{"compound": "gaseous WO2I", "system": "name: iododioxotungsten", "method": "B2GP-PLYP-D3(BJ)//ωB97X-D3(BJ)", "remark": "not checked against measurements; probably a little low, as the bonds to iodine come out too short", "vertical electron affinity EA_v [eV]": 2.27, "VDE of the anion [eV]": 2.46}
{"compound": "gaseous GeOI2", "system": "name: diiodooxogermanium", "method": "B2GP-PLYP-D3(BJ)//ωB97X-D3(BJ)", "remark": "not checked against measurements; probably a little low, as the bonds to iodine come out too short", "vertical electron affinity EA_v [eV]": 1.42, "VDE of the anion [eV]": 3.33}
{"compound": "gaseous NiO", "system": "name: nickel monoxide", "method": "r2SCAN-D4//ωB97X-D3(BJ)", "remark": "not checked against measurements", "vertical electron affinity EA_v [eV]": 1.45}
{"compound": "gaseous SnI", "system": "name: tin monoiodide", "method": "CCSD(T)//ωB97X-D3(BJ)", "remark": "not checked against measurements; probably a little low, as the bonds to iodine come out too short", "vertical electron affinity EA_v [eV]": 1.34, "VDE of the anion [eV]": 1.55}
{"compound": "gaseous AlI3", "system": "name: aluminium triiodide", "method": "PBE0-D3(BJ)//ωB97X-D3(BJ)", "remark": "not checked against measurements", "vertical electron affinity EA_v [eV]": 0.49, "electron affinity (adiabatic) [eV]": 1.85, "VDE of the anion [eV]": 2.72}
{"compound": "gaseous MoCl2I", "system": "name: dichloroiodomolybdenum", "method": "PBE0-D3(BJ)//ωB97X-D3(BJ)", "remark": "not checked against measurements; probably a little low, as the bonds to iodine come out too short", "vertical electron affinity EA_v [eV]": 1.99, "VDE of the anion [eV]": 3.08}
{"compound": "gaseous HfBr", "system": "name: hafnium monobromide", "method": "ωB97M-V//ωB97X-D3(BJ)", "remark": "not checked against measurements", "vertical electron affinity EA_v [eV]": 0.44, "electron affinity (adiabatic) [eV]": 0.55, "VDE of the anion [eV]": 0.66}
{"compound": "gaseous ReF6", "system": "name: rhenium hexafluoride", "method": "CCSD(T)//ωB97X-D3(BJ)", "remark": "not checked against measurements", "vertical electron affinity EA_v [eV]": 4.09, "electron affinity (adiabatic) [eV]": 4.51}
{"compound": "gaseous PdBr", "system": "name: palladium monobromide", "method": "CCSD(T)//ωB97X-D3(BJ)", "remark": "not checked against measurements", "vertical electron affinity EA_v [eV]": 2.21, "electron affinity (adiabatic) [eV]": 2.21, "VDE of the anion [eV]": 2.24}
{"compound": "gaseous TiF(OH)", "system": "name: fluoro(hydroxo)titanium", "method": "B2GP-PLYP-D3(BJ)//ωB97X-D3(BJ)", "remark": "not checked against measurements; spin-contaminated", "vertical electron affinity EA_v [eV]": 0.54, "electron affinity (adiabatic) [eV]": 0.63, "VDE of the anion [eV]": 0.63}
{"compound": "gaseous AuBr", "system": "name: gold monobromide", "method": "CCSD(T)//ωB97X-D3(BJ)", "remark": "not checked against measurements", "vertical electron affinity EA_v [eV]": 2.04, "electron affinity (adiabatic) [eV]": 2.15, "VDE of the anion [eV]": 2.35}
{"compound": "gaseous ZnI", "system": "name: zinc monoiodide", "method": "PBE0-D3(BJ)//ωB97X-D3(BJ)", "remark": "not checked against measurements; probably a little low, as the bonds to iodine come out too short", "vertical electron affinity EA_v [eV]": 1.87, "VDE of the anion [eV]": 2.53}